- CdZn₃O₄ (R3m, No. 160), under an applied pressure of 3 GPa: HSE06 (remark: without LO-TO splitting) highest-frequency Γ mode without LO–TO splitting 601 1/cm
- Ba₃Ti₂O₇ (I4/mmm, No. 139): PBEsol ΔE_f -3.2 eV per atom
- SrAg₂PbGe (Imm2, No. 44): PET-OMat-S (machine-learned potential) bulk modulus B_0 45 GPa
- AlB₂N₃ (P3m1, No. 156), +0.5% [11-20] uniaxial strain: HSE06+BSE refractive index at 589 nm including excitonic effects 2.261
- Ti₃Ge (Pm-3n, No. 223): PBEsol bulk modulus B_0 135 GPa
- InSn2 (I4/mmm): PBEsol (remark: doubtful: it relaxed to a cell whose proportions differ from the given one's by over 8%) volume 26 Å3/atom
- BaSiP₂O₈ (C2/m, No. 12), under an applied pressure of 6 GPa: G0W0+BSE refractive index at 589 nm including excitonic effects 1.706
- LaRh2Pt3 (Cmmm): r2SCAN volume 18 Å3/atom